First-principles data

Task: estimate the MS0 result for the Mo_Pd defect (site 1 of 2) in Pd4PtSe8 [No. 166] (doped with 25% molybdenum).
Answer: density of states N(E) averaged over approximately EF ± 0.4 eV 0.496 states/eV per atom

Q: What does DFT-HSE06 give for CuSiO3 [Pmma] (remark: not the ground state)?
A: The calculated E_LUMO − E_HOMO is 3.791 eV and the maximum atom-resolved spin moment is 0.751 μ_B.

Task: estimate the DFT-r2SCAN result for Ti substituting for Sc in Sc2Rh5B2Ge [P4/mbm] (1 in 8).
Answer: a 9.112 angstrom, unit-cell parameter c 3.149 angstrom, average nearest-neighbor distance at the 17-coordinate dopant site 2.895 angstrom and change in average atomic volume -0.490 %

Task: estimate the MACE-MPA-0+D3(BJ) (machine-learned potential) result for In3AlGaSbAs4 [Cm].
Answer: heat of formation -0.20 eV per atom

Q: What does DFT (LDA) give for a (101)-oriented Al4CuMo surface [No. 123] (16.9 Å thick layer) (remark: doubtful: it includes the strain energy of another functional's geometry)?
A: The surface energy is 1.45 J/m2.

Task: estimate the AM05 result for a neutral C-on-Bi antisite in MgLa2CBi [P4/mmm] (40-atom cell, from the pure elements) (remark: doubtful: it includes the strain energy of another functional's geometry).
Answer: defect formation energy 5.19 eV

Task: estimate the DFT-r2SCAN result for the Se_Mn^× defect (7-fold site) in manganese(II) selenide [No. 166] (24-atom simulation cell, Se-rich chemical potentials) (remark: not the ground state; doubtful: it includes the strain energy of another functional's geometry).
Answer: defect formation energy 2.02 eV

Q: What does DFT-r2SCAN give for a (110)-oriented PdCsBr3 surface [No. 15] (6.3 Å thick layer)?
A: The calculated energy band gap is 1.28 eV.